ordered Sc0.6Ga0.4N (C2/m, no. 12) | HSE06 | calculated minimum vertical band gap: 2.666 eV
sulfur (S) (C222_1, no. 20), (001) in-plane biaxial strain of +0.75% | PET-OMAD-S+D3(BJ) (machine-learned potential) | E_strained − E_unstrained: 0.242 meV atom⁻¹ | mean in-plane normal stress in the tension-positive convention: 0.235 GPa
Li2MgZnSb2 (P-4m2) | BLYP | C13: 22.12 GPa | C33: 64.73 GPa | C44: 28.27 GPa | Hill-averaged Poisson ratio: 0.217 | polycrystalline longitudinal sound velocity: 4.227 km s⁻¹ | transverse acoustic velocity vT in polycrystalline form: 2.540 km s⁻¹
BaAl2SiSe6 (P1), +2.4% biaxial strain in the (010) plane | PBEsol | min. optical phonon freq. at Γ (imag. as negative): 41.35 cm⁻¹
CuNiZr4 (Cmmm, no. 65), same cell size and shape as Zr4PdCu | r²SCAN | average nearest-neighbor distance: 2.866 Å | average nearest-neighbor distance at the 12-coordinate Ni site: 2.989 Å
CsLiNiF6 (P312) | HSE06 | min. optical phonon freq. at Γ (imag. as negative): 48.08 cm⁻¹
RhNiSi2 (P4mm) | rMS-RPBEl | electronic density of states near the Fermi level (within about 0.2 eV): 0.331 states/eV per atom | average Fermi velocity: 5.192 10⁵ m/s
MnCo2Ge (Fm-3m), -4.5% biaxial strain in the (001) plane | PBEsol | volume per atom: 11.0 Å³/atom
SrLaAg2P2 (P-3m1) | PET-OMAD-S (machine-learned potential) | formation energy from the elements: -0.83 eV atom⁻¹
Ba2Ca4HfO8 (I4/mmm, no. 139) | AM05 | conduction-band effective mass: 0.69 m0
GeLa2O6Ti (R-3, no. 148) | r²SCAN (remark: doubtful) | hole eff. mass (directional harmonic avg.): 0.577 m0
AuBi2Ga (R3m, no. 160), pressure: 1.5 GPa | r²SCAN | ΔV/V: -3.109 %